Simulation summary

compound	space group	case	functional	remark	total spin moment ms of the cell [μB]	largest atomic spin magnetic moment [μB]
WMoS2Se2	P3m1	Bi substituting for S (next to 3 W), under +1.5% of biaxial strain in the (0001) plane, 1 in 8	WC	doubtful: the moment doesn't fit the electron count, so bands are partly filled on this k-mesh	0.531	0.141
In₂Ga₂SSe₃	P3m1, no. 156	As_Se center (site 2 of 3), 8.33% As doping	r²SCAN+D3(BJ)-ATM	doubtful: the moment doesn't fit the electron count, so bands are partly filled on this k-mesh	0.568	0.070
zinc-blende magnesium selenide	F4̄3m, no. 216	Al_Mg center, 12.5% Al doping	DFT (LDA)	doubtful	0.000	0.000
tantalum vanadium oxide Ta₃VO₁₀	Amm2, no. 38	neutral Vac_Ta center (site 3 of 3), 28 atoms per supercell	r²SCANh	doubtful: differences from other cells or methods may come from unequal k-meshes, smearings or other settings	5	0.999
CuCl	Pa-3	Se substituting for Cl, 1 in 16	DFT (LDA)	doubtful: the moment doesn't fit the electron count, so bands are partly filled on this k-mesh	0.861	0.141
Ge3Si3N8	Pm	Sb substituting for Ge (site 2 of 3), 1 in 6	DFT-r2SCAN	-	1	0.211
AgBiPCl	-	S_P center in a sheet, biaxial strain ε∥ = +1%, S doping level 25%	DFT-HSE06	doubtful	1	0.202
ilmenite-type LiNbO3	R-3	neutral Nb vacancy, 40-atom cell	DFT-PBE	doubtful: the moment doesn't fit the electron count, so bands are partly filled on this k-mesh	2.014	0.451
yttrium orthoaluminate (YAlO₃)	Imma, no. 74	Zr_Y center, 1-in-8 replacement	DFT (LDA)	doubtful	0.099	0.099
yttrium nitride (YN)	P6₃/mmc, no. 194	O_N center, 1-in-24 replacement	DFT-r2SCAN	doubtful	0.415	0.005
Mo₃WS₄Se₄	R3m, no. 160	Br_Se center (next to 3 Mo), 1-in-8 replacement	r²SCAN+D3(BJ)	-	1	0.288
MgZnCl4	P2/m	neutral Cl vacancy (next to 1 Mg and 2 Zn), 24-atom cell	PBE+D4	-	1	0.648
GeSiO₄	C222₁, no. 20	Ga_Ge center, 1-in-4 replacement	DFT-PBEsol	-	1	0.142
InScNP	R3m, no. 160	neutral V_P center, 28 atoms per supercell	DFT-PBEsol	-	0.973	0.160
CdMg₇S₆Te₂	P3m1, no. 156	Au_Mg center (site 3 of 7), 14.3% Au doping	HSEsol	doubtful	0.006	0.001
AsSbSe₃	Pnma, no. 62	neutral V_As center, 40 atoms per supercell	DFT (LDA)	doubtful: the moment doesn't fit the electron count, so bands are partly filled on this k-mesh	0.641	0.182